Calculated properties

S segregated at the Σ7 (21$\bar{3}$0)[0001] symmetric tilt grain boundary in hcp Ru, 1 solute atom per 0.61 nm² by DFT-r2SCAN (remark: not checked against measurements; the host has moments that may be an artifact) → FS segregation energy with the solute staying at the site exposed by cleavage, substitutional site in bulk Ru as zero (negative = bound) -4.82 eV